Simulation summary

compound, theory, film–substrate separation [angstrom]
HfO₂(001) (tetragonal zirconia type) with a Rh(001) overlayer, r2SCAN+rVV10, 1.71